* α-quartz GeO2 in P3121, S on O's site, charge +1, spin 1/2, about C1 symmetry, nucleus: Ge with 3 O at 1.72 Å and 1 S at 2.26 Å, 2.26 Å from the atom with the most spin, mean of 2 alike: r2SCAN on HSE06 geometries (remark: a lower, rearranged state exists; the isotropic part lacks core polarization) ⁷³Ge Fermi contact hyperfine interaction 8.75 MHz, b(⁷³Ge) (hyperfine tensor with A∥ = a + 2b) 0.56 MHz
* diamond-cubic germanium in Fd3̄m, No. 227, C–vacancy complex (C_Ge–V_Ge), at the measured lattice, charge -2, spin 1, about Cs symmetry, nucleus: Ge with 1 C at 1.99 Å and 3 Ge at 2.48 to 2.51 Å, 1.99 Å from the atom with the most spin, mean of 3 alike: r2SCAN on HSE06 geometries (remark: the isotropic part lacks core polarization) ⁷³Ge Fermi contact hyperfine interaction 4.48 MHz, b(⁷³Ge) (hyperfine tensor with A∥ = a + 2b) -0.29 MHz